First-principles data

CNVW (space group No. 119) was studied in AM05, where its near-Fermi-level density of states (DOS, window half-width ≈ 0.2 eV) equals 0.664 states/eV per atom, its spin polarization near E$_{F}$ equals 4.01 % and its largest local spin magnetic moment μ$_{spin}$ equals 0.311 μB.
Within LDA (VWN), Pd$_{4}$Se (space group No. 114) (+1% (001) biaxial strain) is found to have a near-Fermi-level density of states (DOS, window half-width ≈ 0.2 eV) of 0.487 states/eV per atom.
Within DFT (PBE), GePd$_{2}$ (space group No. 194) (pressure: 12 GPa) is found to have a near-Fermi-level density of states (DOS, window half-width ≈ 0.2 eV) of 0.480 states/eV per atom.
Within DFT (PBE), hcp Cu (+3% uniaxial deformation along [11-20]) is found to have a near-Fermi-level density of states (DOS, window half-width ≈ 0.2 eV) of 0.331 states/eV per atom, a mean carrier speed at the Fermi energy of 9.639 10⁵ m/s, an E(ε) − E(0) of 3.671 meV atom⁻¹ and a uniaxial tensile stress (negative in compression) of 3.361 GPa.
Within r2SCAN meta-GGA, AlCu (space group No. 123) (-1% (110) biaxial strain) is found to have a near-Fermi-level density of states (DOS, window half-width ≈ 0.2 eV) of 0.279 states/eV per atom, a mean carrier speed at the Fermi energy of 9.350 10⁵ m/s, an E(ε) − E(0) of 2.310 meV atom⁻¹ and a mean in-plane stress σ$_{∥}$ (positive = tensile) of -2.908 GPa.
MoS$_{4}$Ta (space group No. 187) (+1.5% (0001) biaxial strain) was studied in r²SCAN+rVV10, where its near-Fermi-level density of states (DOS, window half-width ≈ 0.2 eV) equals 0.385 states/eV per atom.
Within DFT (PBEsol), Mn$_{3}$PtZn$_{4}$ (space group No. 65) is found to have a near-Fermi-level density of states (DOS, window half-width ≈ 0.2 eV) of 0.650 states/eV per atom, a spin polarization near E$_{F}$ of -48.48 % and a largest local spin magnetic moment μ$_{spin}$ of 3.088 μB.
HfN$_{3}$Ti$_{2}$ (space group No. 164) (+1.6% (11-20) biaxial strain) was studied in DFT (PBEsol), where its near-Fermi-level density of states (DOS, window half-width ≈ 0.2 eV) equals 0.365 states/eV per atom, its E(ε) − E(0) equals 8.972 meV atom⁻¹ and its mean in-plane stress σ$_{∥}$ (positive = tensile) equals 8.869 GPa.